Calculated properties

PBEsol run on Sr2TlInCl6 in R3 finished: average high-frequency dielectric constant = 3.250, direction-averaged n(0) = 1.803, birefringence (ne − no) = -0.022
GAM run on chalcopyrite ZnSiN2 finished: average high-frequency dielectric constant = 4.849, direction-averaged n(0) = 2.202, birefringence (ne − no) = -0.028 [expt.: ZnSiN2 (Pna21): refractive index 2.205 (film, at 676.4 nm, along c, TE max guided mode, assumed to be n_z)]
r2SCAN+D3(BJ) run on LiZnH3 in R-3c finished: average high-frequency dielectric constant = 4.236, direction-averaged n(0) = 2.058, birefringence (ne − no) = -0.066
PBEsol run on Ba2Se2S in Cmc2_1 finished: average high-frequency dielectric constant = 7.581, direction-averaged n(0) = 2.753
PBEsol run on RbBeBr2Cl in Cmc21 finished: average high-frequency dielectric constant = 2.773, direction-averaged n(0) = 1.665
r2SCAN run on Rb3Ag3Sb2 in R-3m finished: average high-frequency dielectric constant = 6.896, direction-averaged n(0) = 2.626
PBEsol run on Pb2Zn3S3Se2 in R3m (remark: doubtful) finished: average high-frequency dielectric constant = 8.355, direction-averaged n(0) = 2.890
PBEsol run on KMg4PAs2 in P4/mmm (remark: doubtful) finished: average high-frequency dielectric constant = 7.763, average lattice thermal conductivity at 300 K = 1.713 W/(m·K), phonon thermal conductivity κph in the plane normal to c at 300 K = 2.336 W/(m·K), lattice contribution to the c-axis thermal conductivity at 300 K = 0.467 W/(m·K), isotropic average of the lattice thermal conductivity tensor at 300 K in the absence of isotopic disorder = 1.753 W/(m·K), direction-averaged n(0) = 2.786